amorphous In-Ga-Zn-O (In:Ga:Zn = 5:1:3), O atom (bonded to 2 In and 2 Zn at 2.05 to 2.19 Å), defect-free, quenched sample 1 by r2SCAN (remark: such values missed their lab check; a learned potential made the glass; the sign means little, as η is near 1) -> electric quadrupole coupling constant C_Q of the O-17 nucleus 2.45 MHz, asymmetry parameter η of the electric field gradient tensor 0.93
amorphous InGaZnO4 with a low mass density of 4.75 g cm⁻³, O atom (bonded to 1 In, 1 Ga and 1 Zn; to 2 In, 1 Ga and 1 Zn without the defect; 3.29 Å from the defect) at an O vacancy (charge +2; the missing O was bonded to 2 In and 2 Zn; nearest metals Zn at 1.9 Å, Zn at 2.3 Å, In at 2.3 Å, In at 3.0 Å and Zn at 3.3 Å) by LAK on r²SCAN geometries (remark: such values missed their lab check; a learned potential made the glass; the structure isn't a minimum in HSE06; includes a lasting rearrangement of the glass; the sign means little, as η is near 1) -> electric quadrupole coupling constant C_Q of the O-17 nucleus -4.19 MHz
amorphous In-Ga-Zn oxide (In:Ga:Zn = 1:2:1), O atom (bonded to 3 In and 1 Zn; 2.92 Å from the defect) at an O vacancy holding one H (charge -1; as H on metal; the missing O was bonded to 1 In, 2 Ga and 1 Zn; nearest metals Ga at 1.8 Å, In at 2.0 Å, In at 2.2 Å, Zn at 2.5 Å and In at 3.2 Å) by HSE06 on r²SCAN geometries (remark: such values missed their lab check; a learned potential made the glass; the structure isn't a minimum in HSE06; metals trap two of the electrons, and in HSE06 such forms are almost never as stable as charge +1) -> electric quadrupole coupling constant C_Q of the O-17 nucleus -3.73 MHz
amorphous In-Ga-Zn-O (In:Ga:Zn = 3:1:2), O atom (bonded to 3 In and 1 Zn at 2.07 to 2.30 Å), defect-free, quenched sample 3 by r2SCAN (remark: such values missed their lab check; a learned potential made the glass; the sign means little, as η is near 1) -> electric quadrupole coupling constant C_Q of the O-17 nucleus -2.33 MHz, asymmetry parameter η of the electric field gradient tensor 0.91
amorphous In-Ga-Zn oxide (In:Ga:Zn = 1:3:2), O atom (bonded to 2 Ga and 2 Zn at 1.85 to 2.42 Å), defect-free, quenched sample 3 by r²SCAN with semicore states (remark: such values missed their lab check; a learned potential made the glass) -> electric quadrupole coupling constant C_Q of the O-17 nucleus 4.56 MHz
a-GaZnO (Ga:Zn = 2:1), O atom (bonded to 3 Ga and 1 Zn; 3.51 Å from the defect) at an O vacancy (charge +2; the missing O was bonded to 2 Ga and 2 Zn; nearest metals Ga at 1.8 Å, Zn at 2.3 Å, Zn at 2.6 Å, Ga at 2.6 Å and Zn at 3.0 Å) by HSE06 on r²SCAN geometries (remark: such values missed their lab check; a learned potential made the glass; includes a lasting rearrangement of the glass; the sign means little, as η is near 1) -> electric quadrupole coupling constant C_Q of the O-17 nucleus 2.69 MHz
glassy Ga2O3, O atom (bonded to 3 Ga; 3.48 Å from the defect) at interstitial H (charge -1; as H on metal; nearest metals Ga at 1.5 Å, Ga at 2.9 Å, Ga at 2.9 Å, Ga at 3.0 Å and Ga at 3.3 Å) by LAK on r²SCAN geometries (remark: such values missed their lab check; a learned potential made the glass; usually not the lowest form at this charge) -> electric quadrupole coupling constant C_Q of the O-17 nucleus 4.10 MHz
amorphous In-Ga-Zn oxide (In:Ga:Zn = 2:1:2), O atom (bonded to 2 Ga and 1 Zn; 2.93 Å from the defect) at interstitial H (charge -1; as a hydroxyl; nearest metals Zn at 2.3 Å, Ga at 2.5 Å, Ga at 2.5 Å, Zn at 2.6 Å and Zn at 2.8 Å) by LAK on r²SCAN geometries (remark: such values missed their lab check; a learned potential made the glass; metals trap two of the electrons, and in HSE06 such forms are almost never as stable as charge +1) -> electric quadrupole coupling constant C_Q of the O-17 nucleus 4.14 MHz
a-InGaO (In:Ga = 3:1), O atom (bonded to 3 In; 2.57 Å from the defect) at interstitial H (charge -1; as H on metal; nearest metals In at 1.9 Å, In at 2.0 Å, Ga at 3.0 Å, In at 3.1 Å and In at 3.4 Å) by LAK on r²SCAN geometries (remark: such values missed their lab check; a learned potential made the glass; usually not the lowest form at this charge; includes a lasting rearrangement of the glass) -> electric quadrupole coupling constant C_Q of the O-17 nucleus 4.34 MHz
a-InGaO (In:Ga = 2:1), O atom (bonded to 3 In and 1 Ga at 1.83 to 2.60 Å) (the higher in coupling of 2 such), defect-free, quenched sample 2 by r²SCAN with semicore states (remark: such values missed their lab check; a learned potential made the glass) -> electric quadrupole coupling constant C_Q of the O-17 nucleus -3.42 MHz
amorphous In-Ga-Zn-O (In:Ga:Zn = 1:1:2), O atom (bonded to 2 In and 2 Zn; 2.85 Å from the defect) at interstitial H (charge -1; as a hydroxyl; nearest metals Zn at 2.5 Å, Zn at 2.6 Å, Ga at 2.9 Å, In at 3.4 Å and Ga at 3.5 Å) by HSE06 on r²SCAN geometries (remark: such values missed their lab check; a learned potential made the glass; metals trap two of the electrons, and in HSE06 such forms are almost never as stable as charge +1) -> electric quadrupole coupling constant C_Q of the O-17 nucleus 1.73 MHz
amorphous In-Ga-Zn-O (In:Ga:Zn = 2:2:1), O atom (bonded to 1 In, 1 Ga and 2 Zn; 3.51 Å from the defect) at interstitial H (charge +1; as a hydroxyl; nearest metals Ga at 2.3 Å, Ga at 2.3 Å, Zn at 2.4 Å, Zn at 2.5 Å and In at 2.6 Å) by HSE06 on r²SCAN geometries (remark: such values missed their lab check; a learned potential made the glass; includes a lasting rearrangement of the glass) -> electric quadrupole coupling constant C_Q of the O-17 nucleus 2.55 MHz
amorphous In2O3, O atom (bonded to 3 In; 3.98 Å from the defect) at interstitial H (charge -1; as a hydroxyl; nearest metals In at 2.7 Å, In at 2.8 Å, In at 2.9 Å, In at 3.0 Å and In at 3.1 Å) by LAK on r²SCAN geometries (remark: such values missed their lab check; a learned potential made the glass; it may ionize in a larger cell; metals trap two of the electrons, and in HSE06 such forms are almost never as stable as charge +1) -> electric quadrupole coupling constant C_Q of the O-17 nucleus 5.06 MHz
a-GaZnO (Ga:Zn = 5:1), O atom (bonded to 3 Ga at 1.83 to 1.90 Å), defect-free, quenched sample 1 by LAK on r²SCAN geometries (remark: such values missed their lab check; a learned potential made the glass) -> electric quadrupole coupling constant C_Q of the O-17 nucleus 6.32 MHz
a-InGaO (In:Ga = 1:2), O atom (bonded to 2 In and 2 Ga; 3.15 Å from the defect) at interstitial H (charge -1; as a hydroxyl; nearest metals Ga at 2.3 Å, Ga at 2.5 Å, In at 2.7 Å, Ga at 2.9 Å and In at 3.1 Å) by LAK on r²SCAN geometries (remark: such values missed their lab check; a learned potential made the glass; metals trap two of the electrons, and in HSE06 such forms are almost never as stable as charge +1) -> electric quadrupole coupling constant C_Q of the O-17 nucleus 1.55 MHz
a-InZnO (In:Zn = 1:3), O atom (bonded to 2 In and 1 Zn; to 2 In and 2 Zn without the defect; 2.30 Å from the defect) at an O vacancy holding one H (charge +1; as H on metal; the missing O was bonded to 3 In and 1 Zn; nearest metals Zn at 2.0 Å, In at 2.1 Å, In at 2.2 Å, In at 2.7 Å and Zn at 2.8 Å) by LAK on r²SCAN geometries (remark: such values missed their lab check; a learned potential made the glass; the sign means little, as η is near 1) -> electric quadrupole coupling constant C_Q of the O-17 nucleus 2.49 MHz